Simulation summary

At the HSE06 level, RbBaNbSe4 (P21/m, #11) shows a theoretical energy gap of 2.52 eV. According to r2SCAN, MnCoRuZn (F-43m, #216) has a theoretical energy gap of 0.00 eV. According to HSE06, Sr2SeBr2 (R-3m) has a theoretical energy gap of 4.39 eV. According to HSE06, Li3Mg2ReO6 (C2/m, #12) has a theoretical energy gap of 1.71 eV.